{"formula": "Al4Fe3Tc2", "sg": "No. 164", "case": "(10-10) surface", "xc": "r²SCAN", "work function [eV]": 4.26}
{"formula": "SnPt2Ca2", "sg": "No. 15", "case": "(11-1) surface", "xc": "r2SCAN+rVV10", "surface energy [J/m2]": 1.09}
{"formula": "LaKTe2", "sg": "No. 166", "xc": "HSE06", "calculated band gap [eV]": 2.20}
{"formula": "Cu15Ge4", "sg": "I-43d", "case": "(111) surface", "xc": "r²SCAN", "adsorption energy of whole NH3 in r2SCAN [eV]": -1.03}
{"formula": "La2HgO4", "sg": "C2/m", "xc": "r²SCAN", "density [g/cm³]": 7.27, "energy above competing phases [meV/atom]": -76, "cohesive energy [eV/atom]": 5.63}
{"formula": "La2Pd5Ge2", "sg": "P4/mmm", "case": "neutral Pd vacancy, Pd-rich", "xc": "r²SCAN", "defect formation energy [eV]": 1.07}
{"formula": "Y5Ge2O12", "sg": "No. 12", "xc": "r²SCAN", "largest atomic moment [μB]": 0.13, "magnetisation [T]": 0.05, "size of the spin polarisation at Fermi level [%]": 99, "lead of parallel spins over the best other order [meV per magnetic atom]": 6}
{"formula": "Bi7Cs3Se12", "sg": "No. 8", "xc": "a learned potential, on slabs that it relaxed and DFT didn't", "mean surface energy of the equilibrium shape, from slabs that a learned potential relaxed and DFT didn't [J/m²]": 0.37, "share of the equilibrium shape on its main form of face, from slabs that a learned potential relaxed and DFT didn't [%]": 18, "flatness of the equilibrium shape, from slabs that a learned potential relaxed and DFT didn't": 1.27, "elongation of the equilibrium shape, from slabs that a learned potential relaxed and DFT didn't": 1.04, "sphericity of the equilibrium shape, from slabs that a learned potential relaxed and DFT didn't": 0.93}
{"formula": "VSbO4 (vanadium antimonate)", "sg": "No. 60", "xc": "DD-r2SCANH with spin-orbit coupling", "calculated band gap [eV]": 3.74}
{"formula": "Sc4GeN3", "sg": "No. 194", "case": "(10-10) surface", "xc": "r²SCAN", "work function [eV]": 2.81}
{"formula": "Sc16O15", "sg": "No. 166", "case": "(10-11) surface", "xc": "r2SCAN+rVV10", "surface energy [J/m2]": 1.55}
{"formula": "Ag2Au3", "sg": "P4/m", "xc": "r²SCAN", "density [g/cm³]": 15.41, "energy above competing phases [meV/atom]": 0, "cohesive energy [eV/atom]": 3.27, "states at Fermi level [per eV per atom]": 0.25}
{"formula": "Al2Ta3C", "sg": "No. 213", "xc": "PBEsol", "shear modulus [GPa]": 131, "Young's modulus [GPa]": 327}
{"formula": "Ni7Ge4", "sg": "Imm2", "xc": "r²SCAN", "remark": "another defect is cheaper", "energy of the cheapest swap of two unlike atoms [eV]": 1.41}
{"formula": "GeSb3Te6", "sg": "No. 11", "xc": "r2SCAN+rVV10", "surface energy of the lowest termination of the easiest face [J/m²]": 0.18, "work function of the lowest termination of the easiest face [eV]": 4.83}
{"formula": "Na2ZnI4", "sg": "Pnma", "xc": "G0W0 with spin-orbit coupling", "calculated band gap [eV]": 5.19}